Within PBEsol ΔSCF on r2SCAN+rVV10 geometries, a surface Al atom (bonded to 4 O; 2.2 Å below the adsorbate-free surface's top heavy atom) beside intact adsorbed pyridine on clean amorphous Al2O3 (surface concentration Γ = 0.90 nm⁻²) (remark: one small patch, and a learned potential made the glass; a bond of the surface opens) is found to have an Al 2p3/2 binding energy shift relative to the substrate peak of 0.36 eV.